Computed values

GGA-PBE run on Hf2ZrTiO8 [Cm, #8], -2% biaxial strain in the (010) plane finished: hole effective mass (harmonic mean over directions) = 2.668 m_e